Simulation summary

## HfMoCN in P31m
AM05 results
remark: doubtful: it includes the strain energy of another functional's geometry
heat of formation: -0.56 eV atom⁻¹

## CdVPd₂ in P4/mmm
optB86b-vdW results
remark: doubtful: it includes the strain energy of another functional's geometry
heat of formation: -0.27 eV atom⁻¹

## Hf2TiN3 in Immm
PET-OMAD-S (machine-learned potential) results
heat of formation: -1.93 eV atom⁻¹

## CuGePTe in R3m
PET-OMAD-S (machine-learned potential) results
heat of formation: 0.01 eV atom⁻¹

## RbCsPtF6 in P312
HSE06 hybrid DFT results
heat of formation: -2.21 eV atom⁻¹

## WRu₅Si₄ in P4/mmm
DFT (PBEsol) results
heat of formation: -0.59 eV atom⁻¹

## HfPtPd2 in P4/mmm
PET-OMAD-S (machine-learned potential) results
heat of formation: -0.98 eV atom⁻¹

## Zr₂SnSSe₅ in P3m1
HSE06+D3(BJ) results
heat of formation: -1.23 eV atom⁻¹